Computed values

Within HISS, trigonal Hf2Rh9V in No. 164 is found to have a density of states within about 0.4 eV of the Fermi level of 0.435 states/eV per atom and an energy of mixing from VRh3 and HfRh3 in the Pm-3m structure of 15.44 meV/atom.

Within HSE06, La3Y2LuSb3Bi3 in Cm is found to have a density of states within about 0.4 eV of the Fermi level of 0.105 states/eV per atom.